Computed values

PBE predicts that In3As2Sb (space group I-4m2) (remark: doubtful: it includes the strain energy of another functional's geometry) has a formation energy per atom of -0.16 eV per atom.